First-principles data

[PBEsol ΔSCF on r2SCAN+rVV10 geometries] clean monoclinic HfO2(001) surface, C atom (in C3H7O; bonded to 3 H and C; one of 2 alike) of reacted iPrOH (split into C3H7O (on Hf) and H (on O)), adsorbed at a surface density of 0.95 × 10¹⁴ per cm² (remark: its lab check passed, but had no case like this; the surface is metastable, as it has a lower form; other products may be lower): core-level C 1s binding energy (from the vacuum level of the adsorbate-free surface, calibrated to one measured line) = 290.03 eV
[r2SCAN ΔSCF on r2SCAN+rVV10 geometries] bare zinc-blende ZnS(110), C atom (bonded to 3 H and C) of intact adsorbed EtSH, adsorbed at a surface density of 0.82 × 10¹⁴ per cm² (remark: its lab check passed, but had no case like this): core-level C 1s binding energy (from the vacuum level of the adsorbate-free surface, calibrated to one measured line) = 290.59 eV
[r2SCAN ΔSCF on r2SCAN+rVV10 geometries] NH2/NH-terminated β-Si3N4(0001) with 6.0 NH2 nm⁻² and 6.0 NH nm⁻², C atom (in a molecule with no bond to the surface; bonded to N and 2 C; C-N 1.37 Å, C-C 1.40 to 1.41 Å) of intact adsorbed benzotriazole, adsorbed at a surface density of 0.67 × 10¹⁴ per cm² (remark: its lab check passed, but had no case like this): core-level C 1s binding energy (from the vacuum level of the adsorbate-free surface, calibrated to one measured line) = 289.60 eV
[PBEsol ΔSCF on r2SCAN+rVV10 geometries] α-cristobalite SiO2(101) surface with 2.4 OSi(CH3)3 and 2.4 OH groups per nm², C atom (in a molecule with no bond to the surface; bonded to 2 H and 2 C; one of 2 alike) of intact adsorbed BuPO3H2, adsorbed at a surface density of 0.61 × 10¹⁴ per cm² (remark: its lab check passed, but had no case like this; one of several forms of this termination): core-level C 1s binding energy (from the vacuum level of the adsorbate-free surface, calibrated to one measured line) = 290.11 eV
[RPBE ΔSCF on r2SCAN+rVV10 geometries] pristine W(110), C atom (bonded to 3 C, and to W of the surface) of intact adsorbed (2,4-dimethylpentadienyl)(ethylcyclopentadienyl)ruthenium, adsorbed at a surface density of 0.88 × 10¹⁴ per cm² (remark: its lab check passed, but had no case like this; partly dissociated, with a bond stretched by over 18%): core-level C 1s binding energy (from the Fermi level, calibrated to one measured line) = 284.15 eV
[PBEsol ΔSCF on r2SCAN+rVV10 geometries] pristine Co(0001), C atom (bonded to H, 2 C and Ru; one of 5 alike) of intact adsorbed RuCp2, adsorbed at a surface density of 1.19 × 10¹⁴ per cm² (remark: its lab check passed, but had no case like this; partly dissociated, with a bond stretched by over 18%; at best metastable, as a reacted form is lower): core-level C 1s binding energy (from the Fermi level, calibrated to one measured line) = 284.74 eV
[HSE06 ΔSCF on r2SCAN+rVV10 geometries] clean monoclinic ZrO2(-111) surface, C atom (in C12H29N3Ta; bonded to 3 H and C; C-C 1.52 Å; one of 6 alike) of reacted Ta(NtBu)(NEt2)3 (split into C12H29N3Ta (on O and Zr) and C4H10N (on Zr)), adsorbed at a surface density of 0.56 × 10¹⁴ per cm² (remark: its lab check passed, but had no case like this; other products may be lower): core-level C 1s binding energy (from the vacuum level of the adsorbate-free surface, calibrated to one measured line) = 290.43 eV
[r2SCAN ΔSCF on r2SCAN+rVV10 geometries] clean AlN(10-10), C atom (bonded to 3 H and C; one of 4 alike) of intact adsorbed Hf(NEtMe)4, adsorbed at a surface density of 0.59 × 10¹⁴ per cm² (remark: its lab check passed, but had no case like this; partly dissociated, with a bond stretched by over 18%; at best metastable, as a reacted form is lower): core-level C 1s binding energy (from the vacuum level of the adsorbate-free surface, calibrated to one measured line) = 289.88 eV
[r2SCAN ΔSCF on r2SCAN+rVV10 geometries] pristine Ir(111), C atom (in C2H5N; bonded to 2 H and N, and to Ir of the surface) of the adsorbed product of the step NMe2* → MeN=CH2* + H* (earlier: NMe2 is adsorbed alone), adsorbed at a surface density of 0.98 × 10¹⁴ per cm² (remark: its lab check passed, but had no case like this; the product may have lower forms): core-level C 1s binding energy (from the Fermi level, calibrated to one measured line) = 283.99 eV
[RPBE ΔSCF on r2SCAN+rVV10 geometries] bare Mo(110), C atom (bonded to H and 2 C, and to Mo of the surface; C-C 1.49 Å, C-surface Mo 2.09 Å; one of 2 alike) of intact adsorbed Mo(C6H6)2, coverage 0.89 per nm² (remark: its lab check passed, but had no case like this; partly dissociated, with a bond stretched by over 18%): core-level C 1s binding energy (from the Fermi level, calibrated to one measured line) = 283.84 eV
[PBEsol ΔSCF on r2SCAN+rVV10 geometries] Si(100)-(2×1), with one NH2 and one H on each dimer, and every NH2 on the same side of the row, C atom (bonded to 3 H and Al; one of 3 alike) of intact adsorbed AlMe3, coverage 0.85 per nm² (remark: its lab check passed, but had no case like this): core-level C 1s binding energy (from the vacuum level of the adsorbate-free surface, calibrated to one measured line) = 287.12 eV
[HSE06 ΔSCF on r2SCAN+rVV10 geometries] fluorinated wurtzite ZnO(10-10), with 11.9 F per nm², C atom (bonded to 3 H and C; one of 2 alike) of intact adsorbed acetylacetone (enol), coverage 0.75 per nm² (remark: its lab check passed, but had no case like this; the surface is metastable, as it has a lower form; at best metastable, as a reacted form is lower; a bond of the surface opens): core-level C 1s binding energy (from the vacuum level of the adsorbate-free surface, calibrated to one measured line) = 291.64 eV